DFT results

| crystal | symmetry | case | functional | remark | result |
|---|---|---|---|---|---|
| ordered HfS1.5Se0.5 | Pm | 2D form, number of layers: 2 | DFT (LDA) | - | IP 6.20 eV |
| CuAlTe2 | - | neutral Te vacancy (site 1 of 2) in a sheet, 36-atom cell | hybrid DFT (HSE06) | - | calculated widest DOS gap near the Fermi level EF 1.828 eV; calculated energy gap between occupied and unoccupied states 1.828 eV |
| Be12Au | I4/mmm | Ag substituting for Au, 1 in 4 | DFT (r2SCAN) | - | N(E) within ~0.4 eV of EF 0.230 states/eV per atom |
| Hf2PdNi3Al2 | P-4m2 | Mn_{Ni} (site 2 of 3), 1 out of 12 | TM | - | N(E) within ~0.4 eV of EF 0.639 states/eV per atom |
| Ga4Al2AsSb5 | P1 | - | DFT (r2SCAN) | - | calculated widest DOS gap near the Fermi level EF 0.822 eV; calculated energy gap between occupied and unoccupied states 0.822 eV |
| V5MnRu4 | P4/mmm | (101) surface, 11.5 Å film | DFT (PBEsol) | - | surface formation energy 3.10 J m⁻² |
| Ag2In4BiSbTe4 | C222 | - | B3PW91 | - | calculated electronic band gap 0.33 eV |
| C3NH5Br | P-1 | 2D form, number of layers: 2 | rVV10 | doubtful | reciprocal of the direction-averaged inverse hole effective mass 8.048 m_e |
| Li2CN2(100) surface | I4/mmm | 7.3 Å thin film | DFT (PBEsol) | - | IP 4.97 eV |
| Ba2NiF6 | P-3m1 | - | DFT (PBEsol) | without LO-TO splitting | highest-frequency Γ mode without LO–TO splitting 452 cm-1 |
| Rb2InBiBr6 | R3 | - | HLE16 | - | reciprocal of the direction-averaged inverse hole effective mass 0.398 m_e |
| CoTe | P4/nmm | 2D form, number of layers: 3 | TASK | - | N(E) within ~0.2 eV of EF 0.947 states/eV per atom |
| Cs2Tl3I5 | C2/m | - | DFT (PBEsol) | doubtful | reciprocal of the direction-averaged inverse hole effective mass 0.758 m_e |
| NbRuAu(100) surface | Cmcm | 7.6 Å thin film | DFT (r2SCAN) | - | N(E) within ~0.2 eV of EF 0.861 states/eV per atom |
| Ti2PdN(11-20) surface | R-3m | 5.9 Å thin film | hybrid DFT (HSE06) | doubtful: it includes the strain energy of another functional's geometry | surface formation energy 2.11 J m⁻² |
| Hf2V3Rh | R-3m | Y_{Hf}, 1 out of 8 | r²SCAN+SOC | doubtful: the average over energy may be far from the value at the Fermi level itself, and can even change the other way | N(E) within ~0.4 eV of EF 0.909 states/eV per atom |